Calculations on the reaction N-H* + GeH4 → N-GeH3* + H2 on amorphous Si3N4 with 4.3 NH2 and 4.3 NH per nm² (1.16 nm² cell, gas at 10 Pa) with transition-state theory on rev-vdW-DF2//r2SCAN+rVV10 (remark: this method missed its lab check on sticking probabilities; its edge-sharing tetrahedra may be unusually reactive; one patch of a glass that a learned potential made; the slab has a lower form) yield a Arrhenius activation energy of the reaction from the adsorbed state (250 °C) of 1.76 eV, a log10 of the rate constant of the reaction from the adsorbed state in s⁻¹ (250 °C) of -5.8, a log10 of the reverse rate constant in s⁻¹ (250 °C) of -5.9 and a log10 of the reaction probability per collision (250 °C) of -18.5. Calculations on the reaction HfCl4 → HfCl3* + Cl* at a full inhibitor layer of benzaldehyde (bound by benzaldehyde → C7H5O* + ½ H2; 2.5 per nm²), less one molecule per cell, on bare Ru(0001) (1.57 nm² cell, gas at 10 Pa) with transition-state theory on optB88-vdW//r2SCAN+rVV10 (remark: not checked against measurements; an unconfirmed saddle; the inhibitors move aside, over an unknown barrier; with estimated vibrations) yield a Arrhenius activation energy of the reaction from the adsorbed state (250 °C) of 0.75 eV, a log10 of the rate constant of the reaction from the adsorbed state in s⁻¹ (250 °C) of 5.9 and a log10 of the forward rate per site in s⁻¹, ignoring the reverse reaction (250 °C) of 4.1. Calculations on the reaction [C4H10O3P]* + Mo(CO)6 → [C4H10O3P]Mo(CO)5* + CO at a full inhibitor layer of butylphosphonic acid (bound by BuPO3H2 + OH* → PC4H10O3* + H2O; 3.4 per nm²) on amorphous SiO2 surface with an OH density of 4.1 nm⁻² (surface cell area 1.45 nm², p = 10 Pa) with transition-state theory on HSE06-D3(BJ)//r2SCAN+rVV10 (remark: not checked against measurements; an unconfirmed saddle; one patch of a glass that a learned potential made; the slab has a lower form; with estimated vibrations) yield a Arrhenius activation energy of the reaction from the adsorbed state (250 °C) of 1.39 eV, a log10 of the rate constant of the reaction from the adsorbed state in s⁻¹ (250 °C) of -0.4, a log10 of the reverse rate constant in s⁻¹ (250 °C) of 11.0 and a log10 of the reaction probability per collision (250 °C) of -11.0. Calculations on the reaction MoCp2H2 → MoH2(C5H5)* + C5H5* (MoCp2H2 = bis(cyclopentadienyl)dihydridomolybdenum) at a full inhibitor layer of bis(dimethylamino)dimethylsilane (bound by SiMe2(NMe2)2 → SiC4H12N* + C2H6N*; 1.1 per nm²) on bare TiN(100) (1.78 nm² cell, gas at 10 Pa) with transition-state theory on rev-vdW-DF2//r2SCAN+rVV10 (remark: not checked against measurements; its electronic state is in doubt; with estimated vibrations) yield a Arrhenius activation energy of the reaction from the adsorbed state (250 °C) of 2.48 eV and a log10 of the rate constant of the reaction from the adsorbed state in s⁻¹ (250 °C) of -11.6. With transition-state theory on r2SCAN+rVV10, we obtain for the reaction SiMe2(tBu)(NMe2) → C8H20NSi* + H* (by C-H scission; SiMe2(tBu)(NMe2) = (tert-butyl)(dimethylamino)dimethylsilane) on bare Cu(111) (0.88 nm² cell, gas at 10 Pa) (remark: this method missed its lab check on sticking probabilities) a Arrhenius activation energy of the reaction from the adsorbed state (250 °C) of 0.81 eV, a log10 of the prefactor of the reaction from the adsorbed state in s⁻¹ (250 °C) of 11.7, a log10 of the rate constant of the reaction from the adsorbed state in s⁻¹ (250 °C) of 3.9, a log10 of the reverse rate constant in s⁻¹ (250 °C) of 10.4 and a log10 of the reaction probability per collision (250 °C) of -5.3. With transition-state theory on optB88-vdW//r2SCAN+rVV10, we obtain for the reaction O-H* + MoCl5 → O-MoCl4* + HCl at a full inhibitor layer of (dimethylamino)trimethylsilane (bound by SiMe3(NMe2) + H* → SiC3H9* + C2H7N; 2.7 per nm²), less one molecule per cell, on amorphous Al2O3 surface with an OH density of 7.2 nm⁻² (surface cell area 1.11 nm², p = 10 Pa) (remark: not checked against measurements; one patch of a glass that a learned potential made; the slab has a lower form; with estimated vibrations) a Arrhenius activation energy of the reaction from the adsorbed state (400 °C) of 0.05 eV, a log10 of the rate constant of the reaction from the adsorbed state in s⁻¹ (400 °C) of 12.8, a log10 of the reverse rate constant in s⁻¹ (400 °C) of 11.8 and a log10 of the reaction probability per collision (400 °C) of 0.0. Calculations on the reaction O-H* + HfCp2Cl2 → O-Hf(C5H5)2Cl* + HCl (HfCp2Cl2 = dichlorobis(cyclopentadienyl)hafnium) at a full inhibitor layer of (dimethylamino)trimethylsilane (bound by SiMe3(NMe2) + H* → SiC3H9* + C2H7N; 2.5 per nm²) on amorphous HfO2 with 6.7 OH per nm² (1.19 nm² cell, gas at 10 Pa) with transition-state theory on ωB97M-V//r2SCAN+rVV10 (remark: not checked against measurements; one patch of a glass that a learned potential made; with estimated vibrations) yield a Arrhenius activation energy of the reaction from the adsorbed state (250 °C) of 1.86 eV, a log10 of the rate constant of the reaction from the adsorbed state in s⁻¹ (250 °C) of -4.5 and a log10 of the reaction probability per collision (250 °C) of -18.2. Calculations on the reaction Mo(CO)6 → Mo(CO)5* + CO* at a full inhibitor layer of trimethoxy(propyl)silane (bound by Si(nPr)(OMe)3 → SiC5H13O2* + CH2O* + ½ H2; 2.0 per nm²) on bare Mo(110) (1.54 nm² cell, gas at 10 Pa) with transition-state theory on r2SCAN+rVV10 (remark: not checked against measurements; from a constrained structure, not a true saddle; other bonds change too; the inhibitors move aside, over an unknown barrier; the top may be a constrained point on the way into the layer; with estimated vibrations) yield a Arrhenius activation energy of the reaction from the adsorbed state (250 °C) of 0.88 eV, a log10 of the prefactor of the reaction from the adsorbed state in s⁻¹ (250 °C) of 12.1, a log10 of the rate constant of the reaction from the adsorbed state in s⁻¹ (250 °C) of 3.5, a log10 of the reverse rate constant in s⁻¹ (250 °C) of -17.4 and a log10 of the reaction probability per collision (250 °C) of -8.6.